monoclinic P21/c Hf0.5Zr0.5O2 co-doped with Lu (3.12%) and Ta (3.12%) on the cation sublattice, stress-free, Hf15Zr15LuTaO64 SQS supercell, one configuration | PBEsol (remark: not checked against measurements) | energy relative to the polar Pca21 phase: -54.7 meV per formula unit
vacancy-compensated N-doped HfO2 in the antipolar Pbca phase (anion sites 6.25% N, O sites 3.12% vacant), Hf32O58N4 supercell, cell shape and volume relaxed to zero stress | r²SCAN (remark: not checked against measurements) | energy relative to the polar Pca21 phase: -1.0 meV per formula unit
monoclinic ZrO2 (P21/c) containing Mo substituents at 6.25% of cation sites, with charge neutrality kept by cation vacancies at 3.12% of cation sites, stress-free, Zr29Mo2O64 SQS supercell, one configuration | LDA (remark: not checked against measurements) | energy relative to the polar Pca21 phase: -38.7 meV per formula unit
tetragonal (P42/nmc) HfO2 with Y on 12.5% of the cation sites and compensating vacancies on 3.12% of the O sites, with the dopants filling adjacent cation planes in turn, normal to the polar phase's a axis, Hf28Y4O62 supercell, cell shape and volume relaxed to zero stress | r2SCAN+rVV10 (remark: this method missed its lab check; the tetragonal cell is distorted, and is tetragonal only on average) | energy relative to the polar Pca21 phase: -20.1 meV per formula unit
Ca,Ta co-doped antipolar orthorhombic Pbca ZrO2 with 3.12% Ca and 6.25% Ta on the cation sites, stress-free, Zr29Ta2CaO64 SQS supercell, one configuration | r²SCAN (remark: not checked against measurements) | energy relative to the polar Pca21 phase: -10.3 meV per formula unit
La,Gd-codoped t-HfO2 (P42/nmc) with 3.12% La and 3.12% Gd on the cation sublattice and 1.56% of O sites vacant for charge compensation, stress-free, Hf30LaGdO63 SQS supercell, one configuration | r2SCAN+rVV10 (remark: this method missed its lab check; the tetragonal cell is distorted, and is tetragonal only on average) | energy relative to the polar Pca21 phase: 21.0 meV per formula unit
monoclinic (P21/c) Hf0.5Zr0.5O2 with Dy on 18.8% of the cation sites and compensating vacancies on 4.69% of the O sites, stress-free, one quasi-random Hf13Zr13Dy6O61 cell | HSE06 on r2SCAN+rVV10 geometries (remark: not checked against measurements; the polar phase is strongly distorted; a more distorted form of the stress-free polar phase is lower) | energy relative to the polar Pca21 phase: -33.5 meV per formula unit
tetragonal (P42/nmc) Hf0.5Zr0.5O2 with Si on 6.25% of the cation sites, stress-free, one quasi-random Hf15Zr15Si2O64 cell | LDA (remark: the same calculation in r2SCAN+rVV10 missed its lab check; the tetragonal cell is distorted, and is tetragonal only on average) | energy relative to the polar Pca21 phase: -28.9 meV per formula unit
antipolar orthorhombic (Pbca) HfO2 with Ni on 3.12% of the cation sites and compensating vacancies on 1.56% of the O sites, stress-free, one quasi-random Hf31NiO63 cell | r²SCAN (remark: not checked against measurements) | energy relative to the polar Pca21 phase: -7.9 meV per formula unit
Hf0.5Zr0.5O2 + 18.8 at.% Lu (cation basis), orthorhombic Pbca, antipolar, with 4.69% of O sites empty to balance the dopant charge, stress-free, Hf13Zr13Lu6O61 SQS supercell, one configuration | PBEsol (remark: not checked against measurements; the polar phase is strongly distorted; a more distorted form of the stress-free antipolar phase is lower) | energy relative to the polar Pca21 phase: -12.4 meV per formula unit
substoichiometric antipolar Pbca Hf0.5Zr0.5O2 missing 3.12% of its oxygen atoms, with the vacancies uncompensated, stress-free, Hf16Zr16O62 SQS supercell, one configuration | LDA (remark: not checked against measurements) | energy relative to the polar Pca21 phase: -18.2 meV per formula unit
Mn-substituted m-phase Hf0.5Zr0.5O2 (P21/c) with a Mn cation fraction of 6.25% and a compensating O-vacancy fraction of 3.12%, stress-free, Hf15Zr15Mn2O62 SQS supercell, one configuration | PBEsol (remark: not checked against measurements) | energy relative to the polar Pca21 phase: -52.6 meV per formula unit
vacancy-compensated P42/nmc HfO2 with 12.5 cation% Al and 3.12% of the O sites empty (dopants filling adjacent cation layers in sequence, layer normal along c of the polar phase), Hf28Al4O62 supercell, cell shape and volume relaxed to zero stress | LDA (remark: the same calculation in r2SCAN+rVV10 missed its lab check; the tetragonal cell is distorted, and is tetragonal only on average) | energy relative to the polar Pca21 phase: 6.1 meV per formula unit
monoclinic (P21/c) Hf0.5Zr0.5O2 with Ga on 6.25% of the cation sites and compensating vacancies on 1.56% of the O sites, stress-free, one quasi-random Hf15Zr15Ga2O63 cell | HSE06 on r2SCAN+rVV10 geometries (remark: not checked against measurements) | energy relative to the polar Pca21 phase: -62.0 meV per formula unit
Al,Nb co-doped antipolar orthorhombic Pbca HfO2 with 6.25% Al and 6.25% Nb on the cation sites, stress-free, Hf28Al2Nb2O64 SQS supercell, one configuration | PBEsol (remark: not checked against measurements) | energy relative to the polar Pca21 phase: 1.5 meV per formula unit
antipolar orthorhombic (Pbca) Hf0.5Zr0.5O2 with Ti on 6.25% of the cation sites, stress-free, one quasi-random Hf15Zr15Ti2O64 cell | HSE06 on r2SCAN+rVV10 geometries (remark: not checked against measurements) | energy relative to the polar Pca21 phase: -6.0 meV per formula unit
ZrO2:Gd,Ge (antipolar Pbca, Gd = 6.25% of cations, Ge = 3.12% of cations, compensating V_O = 1.56% of O sites), stress-free, Zr29Gd2GeO63 SQS supercell, one configuration | HSE06 on r2SCAN+rVV10 geometries (remark: not checked against measurements) | energy relative to the polar Pca21 phase: 2.0 meV per formula unit
t-phase ZrO2 (P42/nmc) with 6.25% Er (cation-site basis) and 1.56% compensating O vacancies (O-site basis), stress-free, Zr30Er2O63 SQS supercell, one configuration | r2SCAN+rVV10 (remark: this method missed its lab check) | energy relative to the polar Pca21 phase: -2.3 meV per formula unit
monoclinic P21/c HfO2 co-doped with In (12.5%) and Ta (12.5%) on the cation sublattice, stress-free, Hf24In4Ta4O64 SQS supercell, one configuration | r²SCAN (remark: not checked against measurements) | energy relative to the polar Pca21 phase: -47.6 meV per formula unit
Si-doped antipolar orthorhombic Pbca ZrO2 with 6.25% of the cation sites occupied by Si, stress-free, Zr30Si2O64 SQS supercell, one configuration | r²SCAN (remark: not checked against measurements) | energy relative to the polar Pca21 phase: 32.4 meV per formula unit
antipolar orthorhombic (Pbca) Hf0.5Zr0.5O2 with Zn on 3.12% of the cation sites and compensating vacancies on 1.56% of the O sites, stress-free, one quasi-random Zr16Hf15ZnO63 cell | r²SCAN (remark: not checked against measurements) | energy relative to the polar Pca21 phase: -8.4 meV per formula unit
monoclinic P21/c HfO2 co-doped with Sc (12.5%) and Nb (12.5%) on the cation sublattice, stress-free, Hf24Sc4Nb4O64 SQS supercell, one configuration | r²SCAN (remark: not checked against measurements) | energy relative to the polar Pca21 phase: -59.6 meV per formula unit
P21/c HfO2 co-doped with 12.5% La and 6.25% Ge on the cation sublattice, charge-compensated by vacancies on 3.12% of O sites, stress-free, Hf26La4Ge2O62 SQS supercell, one configuration | HSE06 on r2SCAN+rVV10 geometries (remark: not checked against measurements; the polar phase is strongly distorted; the monoclinic phase is strongly distorted) | energy relative to the polar Pca21 phase: -8.2 meV per formula unit
t-phase Hf0.5Zr0.5O2 (space group P42/nmc) with 12.5 cation% Te, stress-free, Hf14Zr14Te4O64 SQS supercell, one configuration | r2SCAN+rVV10 (remark: this method missed its lab check; the tetragonal cell is distorted, and is tetragonal only on average) | energy relative to the polar Pca21 phase: 61.4 meV per formula unit
antipolar orthorhombic (Pbca) Hf0.5Zr0.5O2 with Lu on 12.5% of the cation sites and compensating vacancies on 3.12% of the O sites, stress-free, one quasi-random Hf14Zr14Lu4O62 cell | PBEsol (remark: not checked against measurements) | energy relative to the polar Pca21 phase: -2.0 meV per formula unit
(Y, Ta)-codoped t-HfO2 (P42/nmc) with dopants on 12.5% and 12.5% of cation sites, respectively, stress-free, Hf24Y4Ta4O64 SQS supercell, one configuration | HSE06 on r2SCAN+rVV10 geometries (remark: the same calculation in r2SCAN+rVV10 missed its lab check) | energy relative to the polar Pca21 phase: 17.5 meV per formula unit
ZrO2 + 3.12 at.% Be (cation basis), orthorhombic Pbca, antipolar, with 1.56% of O sites empty to balance the dopant charge, stress-free, Zr31BeO63 SQS supercell, one configuration | r2SCAN+rVV10 (remark: not checked against measurements) | energy relative to the polar Pca21 phase: -10.8 meV per formula unit
t-phase HfO2 (P42/nmc) with 9.38% Cd (cation-site basis) and 4.69% compensating O vacancies (O-site basis), stress-free, Hf29Cd3O61 SQS supercell, one configuration | HSE06 on r2SCAN+rVV10 geometries (remark: the same calculation in r2SCAN+rVV10 missed its lab check; the tetragonal cell is distorted, and is tetragonal only on average) | energy relative to the polar Pca21 phase: -12.3 meV per formula unit
(In, Nb)-codoped t-Hf0.5Zr0.5O2 (P42/nmc) with dopants on 12.5% and 12.5% of cation sites, respectively, stress-free, Hf12Zr12In4Nb4O64 SQS supercell, one configuration | r²SCAN (remark: the same calculation in r2SCAN+rVV10 missed its lab check) | energy relative to the polar Pca21 phase: 32.7 meV per formula unit
Sm-substituted m-phase HfO2 (P21/c) with a Sm cation fraction of 18.8% and a compensating O-vacancy fraction of 4.69%, stress-free, Hf26Sm6O61 SQS supercell, one configuration | LDA (remark: not checked against measurements; the polar phase is strongly distorted) | energy relative to the polar Pca21 phase: 9.3 meV per formula unit
La,Ta co-doped antipolar orthorhombic Pbca HfO2 with 6.25% La and 6.25% Ta on the cation sites, stress-free, Hf28La2Ta2O64 SQS supercell, one configuration | HSE06 on r2SCAN+rVV10 geometries (remark: not checked against measurements) | energy relative to the polar Pca21 phase: -12.2 meV per formula unit
P42/nmc-phase Hf0.5Zr0.5O2 with 6.25% Al cation substitution, charge-compensated by vacancies on 1.56% of O sites, plus uncompensated vacancies on another 1.56% of O sites, stress-free, Hf15Zr15Al2O62 SQS supercell, one configuration | PBEsol (remark: the same calculation in r2SCAN+rVV10 missed its lab check) | energy relative to the polar Pca21 phase: 23.4 meV per formula unit